Simulation summary

With r2SCAN+SOC, we obtain for a neutral vacant As site (VAs) (next to 4 Ga) in In3Ga2As2Sb3 (space group Imm2) (30-atom cell, μ_i = μ_i(pure element)) (remark: doubtful: it includes the strain energy of another functional's geometry) a formation enthalpy of 2.80 eV.
With mBEEF, we obtain for Sc6RhTe2 (space group P31m) a density of states within about 0.4 eV of the Fermi energy of 0.980 states/eV per atom.